Q: What does r2SCAN give for MgScAlO4 (Imma)?
A: The ΔHf is -3.4 eV atom⁻¹.

Q: What does r2SCAN give for Li2PuSbSe4 (P2/m)?
A: The ΔHf is -1.2 eV atom⁻¹.

Task: estimate the r2SCAN result for Ba5LaIn6 (Immm).
Answer: ΔHf -0.6 eV atom⁻¹

Q: What does r2SCAN give for SrCaBiAmO6 (P-1)?
A: The ΔHf is -2.5 eV atom⁻¹.

Q: What does r²SCAN+rVV10 give for Cs6PdSb2 (R-3m)?
A: The ΔHf is -0.5 eV atom⁻¹.

Q: What does r2SCAN give for Hf6Rh5Pd (Immm)?
A: The ΔHf is -0.8 eV atom⁻¹.

Q: What does r²SCAN+rVV10 give for EuYAgTe3 (Cmcm)?
A: The ΔHf is -1.4 eV atom⁻¹.

Q: What does r2SCAN give for Ti4CBi2 (I4/mmm)?
A: The ΔHf is -0.5 eV atom⁻¹.

Q: What does r²SCAN+rVV10 give for CrPSe4 (P-1)?
A: The ΔHf is -0.4 eV atom⁻¹.

Q: What does r²SCAN+rVV10 give for Rb8OBr3Cl3 (R-3m)?
A: The ΔHf is -1.9 eV atom⁻¹.

Task: estimate the r²SCAN+rVV10 result for La2PS (Pmmn).
Answer: ΔHf -2.2 eV atom⁻¹

Q: What does r²SCAN+U give for Ni5(SeO3)4Br2 (P-1)?
A: The ΔHf is -1.0 eV atom⁻¹.

Task: estimate the r2SCAN result for PuZn3As3 (R-3).
Answer: ΔHf -0.6 eV atom⁻¹

Q: What does r2SCAN give for Li2MgGeCl6 (R3)?
A: The ΔHf is -1.7 eV atom⁻¹.

Task: estimate the r2SCAN result for PdCuAu2 (P4/mmm).
Answer: ΔHf -0.1 eV atom⁻¹

Q: What does r2SCAN give for CaEuRh2Sn4 (Amm2)?
A: The ΔHf is -0.7 eV atom⁻¹.